[r2SCAN+rVV10] bare Rh(111), band of the bend of SiH bonded to three Rh (2 modes per cell) at the reacting site after the step SiH2Cl* → SiH2* + Cl* (earlier: SiH2Cl2 dissociates at its bond to Cl), 1.0 nm² cell (remark: such values missed their lab check in r2SCAN+rVV10; the product may have lower forms): ω_harm (lowest mode of the band) = 488 1/cm, harmonic frequency ω of the band's highest-frequency mode = 504 1/cm
[r2SCAN+rVV10] β-Si₃N₄(0001) covered with NH₂ (6.0 nm⁻²) and NH (6.0 nm⁻²), band of the Si-N stretch of NH2 bonded to Si (mixed with the motion of the slab's own bonds; 5 modes per cell) at the reacting site before the step Ru(dmbd)(CO)3 → Ru(dmbd)(CO)2* + CO (dmbd = 2,3-dimethylbutadiene), 1.5 nm² cell (remark: such values missed their lab check in r2SCAN+rVV10): ω_harm (lowest mode of the band) = 825 1/cm, harmonic frequency ω of the band's highest-frequency mode = 848 1/cm, harmonic vibrational wavenumber for light polarised along the surface normal = 848 1/cm, harmonic IR band position for light polarized parallel to the surface = 831 1/cm
[r2SCAN+rVV10] otherwise H-terminated Si(110), band of the bend of SiH bonded to three Si (4 modes per cell) beside the reacting site before the step SiH2Cl2(g) → SiHCl2* + H* (at two bonded surface atoms (bare Si and bare Si)), 1.3 nm² cell: ω_harm (lowest mode of the band) = 606 1/cm, harmonic frequency ω of the band's highest-frequency mode = 650 1/cm
[r2SCAN+rVV10] α-cristobalite SiO2(101) with 4.9 single silanols per nm², band of the antisymmetric C-H stretch of CH3 bonded to Al (8 modes per cell) at the reacting site after the step O-SiMe3* + Al2Me6 → O-Al2Me5* + SiMe4 (earlier: SiMe3(NMe2) binds at O-H and loses NMe2 as HNMe2), 1.6 nm² cell (remark: such values missed their lab check in r2SCAN+rVV10; the product may have lower forms): ω_harm (lowest mode of the band) = 3063 1/cm, harmonic frequency ω of the band's highest-frequency mode = 3090 1/cm, harmonic vibrational wavenumber for light polarised along the surface normal = 3080 1/cm, harmonic IR band position for light polarized parallel to the surface = 3070 1/cm
[r2SCAN+rVV10] bare β-Ga2O3(010), band of the antisymmetric C-H stretch of CH3 bonded to Si (4 modes per cell) at the reacting site after the step SiMe3(NMe2) → SiMe3* + NMe2*, 1.4 nm² cell (remark: such values missed their lab check in r2SCAN+rVV10; the product may have lower forms): ω_harm (lowest mode of the band) = 3075 1/cm, harmonic frequency ω of the band's highest-frequency mode = 3088 1/cm, harmonic vibrational wavenumber for light polarised along the surface normal = 3083 1/cm, harmonic IR band position for light polarized parallel to the surface = 3078 1/cm
[r2SCAN+rVV10] clean Mo(110), band of the bend of CH bonded to two C and Co (the 6th highest in wavenumber of 6 such; 5 modes per cell) at the reacting site after the step CoCp(CO)2 → Co(C5H5)(CO)* + CO*, 1.1 nm² cell (remark: such values missed their lab check in r2SCAN+rVV10; the product may have lower forms): ω_harm (lowest mode of the band) = 818 1/cm, harmonic frequency ω of the band's highest-frequency mode = 853 1/cm
[r2SCAN+rVV10] uncovered GaN(101̄0), band of the symmetric Ga-N stretch of N bonded to three Ga and Hf (mixed with the skeletal bend at Ga bonded to four N; 2 modes per cell) at the reacting site after the step Hf(NMe2)4 → Hf(NMe2)3* + NMe2*, 1.0 nm² cell (remark: the product may have lower forms): ω_harm (lowest mode of the band) = 441 1/cm, harmonic frequency ω of the band's highest-frequency mode = 446 1/cm
[r2SCAN+rVV10] clean Ru(0001), band of the W-F stretch of F bonded to Ru and W (2 modes per cell) at the reacting site after the step WF4* → WF3* + F* (earlier: WF6 dissociates at its bond to F, then the fragment gives F to the face), 1.0 nm² cell (remark: such values missed their lab check in r2SCAN+rVV10; the product may have lower forms): ω_harm (lowest mode of the band) = 507 1/cm, harmonic frequency ω of the band's highest-frequency mode = 523 1/cm